1. nickel subsulphide (Ni<sub>3</sub>S<sub>2</sub>), slab cut parallel to the (10-11) plane, ≈8-Å-thick layer: PBE calculated band gap 0.0 eV
2. Al<sub>2</sub>PAs in #160, (11-20) surface plane, 7.9 Å thin film: HSEsol calculated band gap 1.9 eV
3. In3GaTe4 in I-42m, (100) surface, 12.4 Å film: HSEsol calculated band gap 0.6 eV
4. In<sub>3</sub>Ga<sub>3</sub>As<sub>2</sub>P<sub>3</sub>Sb in #6: PBEsol+D3(BJ) calculated band gap 0.0 eV
5. Ba2OI2 in Ibam: HSE06@PBE calculated band gap 4.3 eV
6. zinc-blende GaN in F-43m, (110) surface, 11.3 Å film: HSE06@PBE calculated band gap 2.6 eV [expt.: bulk GaN (zinc blende, F-43m): band gap = 3.28 eV (direct)]
7. HAlO2 in Cmc21, sheet, 2 layers: PBE+D3(BJ) calculated band gap 4.5 eV
8. zinc-blende aluminium nitride: HSE06@PBE calculated band gap 4.6 eV [expt.: band gap = 5.34 eV (zinc blende, indirect)]
9. Ge<sub>3</sub>Si in #12, (100) surface plane, H-passivated thin film, t = 6.5 Å: HSE06@PBE calculated band gap 1.8 eV
10. intermetallic NbW<sub>3</sub> in #65, (010) surface plane, 9.0 Å thin film: r2SCAN calculated band gap 0.0 eV
11. Ti4Al3Si4Ge in C2: PBEsol calculated band gap 0.0 eV
12. calcium metavanadate (CaV<sub>2</sub>O<sub>6</sub>) in #12, (010) surface plane, 5.5 Å thin film: PBE calculated band gap 2.8 eV